gas-phase AlCl2(NC4H8) fragmenting into AlCl(NC4H8) and atomic chlorine, ligand: pyrrolidino by ωB97M-V//ωB97X-D3(BJ) (remark: not checked against measurements) -> bond dissociation energy at 0 K 5.21 eV
the gas-phase dissociation MoMeF5 → MoF5 + CH3 by r²SCAN-D4//ωB97X-D3(BJ) (remark: not checked against measurements) -> bond dissociation energy at 0 K 1.22 eV
gas-phase dissociation AlEt2Cl → AlEt2 + Cl by r²SCAN-D4//ωB97X-D3(BJ) (remark: not checked against measurements) -> bond dissociation energy at 0 K 5.20 eV
gas-phase dissociation BMe2(NHMe) → BMe2 + NHMe by B2GP-PLYP-D3(BJ)//ωB97X-D3(BJ) (remark: not checked against measurements) -> bond dissociation energy at 0 K 5.52 eV
the gas-phase dissociation SnH3(iPr) → SnH3 + iPr by ωB97M-V//ωB97X-D3(BJ) (remark: not checked against measurements) -> bond dissociation energy at 0 K 2.56 eV
gas-phase dissociation ZnEt(OH) → ZnEt + OH by PBE0-D3(BJ)//ωB97X-D3(BJ) (remark: not checked against measurements) -> bond dissociation energy at 0 K 4.15 eV
gas-phase dissociation HfCp2(OMe)2 → HfCp(OMe)2 + Cp by ωB97M-V//ωB97X-D3(BJ) (remark: not checked against measurements) -> bond dissociation energy at 0 K 3.73 eV
gas-phase dissociation MoO2Et → MoO2 + C2H5 by CCSD(T)//ωB97X-D3(BJ) (remark: not checked against measurements; some of this molecule's thresholds have a large triples correction) -> bond dissociation energy at 0 K 3.16 eV
bond breaking in a free YI molecule to give neutral Y and I atoms by r²SCAN-D4//ωB97X-D3(BJ) (remark: not checked against measurements; includes a large, rough spin-orbit shift; an atom's spin-orbit lowering may be too small) -> bond dissociation energy at 0 K 3.41 eV
the gas-phase dissociation YCl3(OMe2) → YCl2(OMe2) + Cl by ωB97M-V//ωB97X-D3(BJ) (remark: not checked against measurements) -> bond dissociation energy at 0 K 5.69 eV
gas-phase dissociation GeH2(SMe2) → GeH(SMe2) + H by B2GP-PLYP-D3(BJ)//ωB97X-D3(BJ) (remark: not checked against measurements) -> bond dissociation energy at 0 K 2.89 eV
gas-phase dissociation Si(vinyl)2 → Si(vinyl) + C2H3 by CCSD(T)//ωB97X-D3(BJ) (remark: not checked against measurements) -> bond dissociation energy at 0 K 3.63 eV